Computed values

Q: What does RPBE give for titanium at a Σ = 19 (331)[1-10] symmetrical tilt boundary in an fcc aluminum bicrystal (one solute atom per 0.87 nm²) (remark: the same calculation in r2SCAN missed its lab check; may depend on the cell's size)?
A: The segregation energy from a substitutional site in bulk Al (negative if bound) (most stable site) is -0.05 eV.